compound	symmetry	case	method	result	lab value
AlSb2Te2Br5	P-1, triclinic	-	r2SCAN+D4	crystallographic density Dx 4.22 g/cc; energy above the convex hull of competing phases 44 meV atom⁻¹	-
Li2RhPd	Fm-3m, cubic	-	DFT-PBE	crystallographic density Dx 7.21 g/cc; energy above the convex hull of competing phases 161 meV atom⁻¹; cohesive energy per atom 3.31 eV per atom; DOS at EF 0.57 per eV per atom	-
MnPdGa	P6_3/mmc, hexagonal	-	DFT (r2SCAN)	crystallographic density Dx 8.48 g/cc; energy above the convex hull of competing phases 17 meV atom⁻¹; cohesive energy per atom 3.88 eV per atom; DOS at EF 0.33 per eV per atom	-
MnThN3	Pm-3m, cubic	-	DFT (r2SCAN)	crystallographic density Dx 9.83 g/cc; cohesive energy per atom 5.63 eV per atom; DOS at EF 0.695 per eV per atom	-
K3SbS3	R3c	-	DFT (r2SCAN)	crystallographic density Dx 2.64 g/cc; energy above the convex hull of competing phases 21 meV atom⁻¹; cohesive energy per atom 3.14 eV per atom	-
Cs2CdCrCl6	P4_2/mnm, tetragonal	-	DFT-PBE	crystallographic density Dx 3.65 g/cc; energy above the convex hull of competing phases 51 meV atom⁻¹; cohesive energy per atom 2.96 eV per atom	-
C3H4Se2	P-1, triclinic	-	r2SCAN+rVV10	crystallographic density Dx 2.62 g/cc; energy above the convex hull of competing phases 345 meV atom⁻¹; cohesive energy per atom 4.01 eV per atom	-
CsBF4	Pnma, orthorhombic	-	DFT-PBEsol	crystallographic density Dx 3.42 g/cc	density = 3.305 g/cm³ (barite type)
Sr2Cu2NiO2S2	I4/mmm, tetragonal	-	DFT (r2SCAN)	crystallographic density Dx 5.46 g/cc; cohesive energy per atom 4.61 eV per atom	-
ScZrNiSi2	C2/m, monoclinic	-	DFT (r2SCAN)	crystallographic density Dx 5.22 g/cc; energy above the convex hull of competing phases -2 meV atom⁻¹; cohesive energy per atom 5.68 eV per atom; DOS at EF 0.43 per eV per atom	-
Na2PbTiO4	Pc, monoclinic	spin-restricted	DFT (r2SCAN)	crystallographic density Dx 4.72 g/cc; cohesive energy per atom 4.86 eV per atom	-
Cs3NiO2(O2)2	P-1, triclinic	-	r2SCAN+U	crystallographic density Dx 4.01 g/cc; energy above the convex hull of competing phases 14 meV atom⁻¹	-
Ca2TiO4	P2_1, monoclinic	-	DFT (r2SCAN)	crystallographic density Dx 2.90 g/cc; cohesive energy per atom 6.16 eV per atom	-
Sr2La2Fe4O11	Amm2	-	PBE+U	crystallographic density Dx 5.72 g/cc	-
Ag2PbSiSe4	I222	-	r2SCAN+rVV10	crystallographic density Dx 6.54 g/cc; energy above the convex hull of competing phases 25 meV atom⁻¹; cohesive energy per atom 3.53 eV per atom	-
CsHSO4	P1, triclinic	-	DFT (r2SCAN)	crystallographic density Dx 3.18 g/cc; energy above the convex hull of competing phases 12 meV atom⁻¹; cohesive energy per atom 4.14 eV per atom	CsHSO4 (P21/c): density = 3.352 g/cm³ (289 K)
B20 RuGe	-	-	DFT (r2SCAN)	crystallographic density Dx 10.09 g/cc; energy above the convex hull of competing phases 7 meV atom⁻¹; cohesive energy per atom 5.35 eV per atom	-
Ti3O4F4	P-4m2, tetragonal	-	r2SCAN+rVV10	crystallographic density Dx 3.77 g/cc; energy above the convex hull of competing phases 45 meV atom⁻¹; cohesive energy per atom 6.18 eV per atom	-
Sb2Te3	C2/m, monoclinic	-	r2SCAN+rVV10	crystallographic density Dx 6.25 g/cc; energy above the convex hull of competing phases 35 meV atom⁻¹; cohesive energy per atom 2.71 eV per atom	Sb2Te3 (R-3m): cohesive energy = 2.53 eV per atom (heats of formation); Sb2Te3 (trigonal, R-3m): density = 6.47 g/cm³
NbMoAs	Pnma, orthorhombic	-	DFT-PBE	crystallographic density Dx 8.97 g/cc; energy above the convex hull of competing phases 147 meV atom⁻¹; cohesive energy per atom 5.74 eV per atom; DOS at EF 0.60 per eV per atom	-
cotunnite-type SrH2	Pnma, orthorhombic	-	DFT-PBE	crystallographic density Dx 3.32 g/cc; energy above the convex hull of competing phases -542 meV atom⁻¹; cohesive energy per atom 2.59 eV per atom	density = 3.27 g/cm³ (distorted PbCl2 type), cohesive energy = 2.69 eV per atom
NaThReH6	F-43m, cubic	-	DFT (r2SCAN)	crystallographic density Dx 7.91 g/cc; energy above the convex hull of competing phases -61 meV atom⁻¹; cohesive energy per atom 3.63 eV per atom	-
Bi4CdTe7	P-3m1, trigonal	-	r2SCAN+rVV10	crystallographic density Dx 7.55 g/cc; energy above the convex hull of competing phases 10 meV atom⁻¹; cohesive energy per atom 2.72 eV per atom	-
Rb5Cu4O9	Immm, orthorhombic	-	DFT (r2SCAN)	crystallographic density Dx 3.82 g/cc; energy above the convex hull of competing phases 82 meV atom⁻¹; cohesive energy per atom 3.55 eV per atom	-
CsAgCl2	Cmcm	-	DFT (r2SCAN)	crystallographic density Dx 4.30 g/cc; energy above the convex hull of competing phases -4 meV atom⁻¹; cohesive energy per atom 3.01 eV per atom	-
ReO2	Pbcn, orthorhombic	-	DFT-PBEsol	crystallographic density Dx 11.73 g/cc; DOS at EF 0.31 per eV per atom	density = 11.4 g/cm³ (orthorhombic)
LiSrCa	I4mm	-	DFT (r2SCAN)	crystallographic density Dx 1.85 g/cc; energy above the convex hull of competing phases 29 meV atom⁻¹; cohesive energy per atom 1.80 eV per atom; DOS at EF 0.94 per eV per atom	-
Pd2BeI	P4/nmm	-	r2SCAN+rVV10	crystallographic density Dx 7.75 g/cc; energy above the convex hull of competing phases 71 meV atom⁻¹; cohesive energy per atom 3.94 eV per atom; DOS at EF 0.59 per eV per atom	-
α-V2O5	Pmmn	-	r2SCAN+rVV10	crystallographic density Dx 3.50 g/cc; cohesive energy per atom 5.94 eV per atom	density = 3.357 g/cm³ (rhombic, 291 K), cohesive energy = 5.6292 eV per atom (0 K)
Zr5CuIn3	P6_3/mcm, hexagonal	-	DFT (r2SCAN)	crystallographic density Dx 7.44 g/cc; energy above the convex hull of competing phases 39 meV atom⁻¹; cohesive energy per atom 4.72 eV per atom; DOS at EF 0.97 per eV per atom	-
CsRbCl2	Fm-3m	-	DFT-PBE	crystallographic density Dx 3.45 g/cc; energy above the convex hull of competing phases 63 meV atom⁻¹; cohesive energy per atom 3.02 eV per atom	-
Ca2FeGaO5	Ima2	-	r2SCAN+rVV10	crystallographic density Dx 4.33 g/cc; energy above the convex hull of competing phases -4 meV atom⁻¹; cohesive energy per atom 5.54 eV per atom	-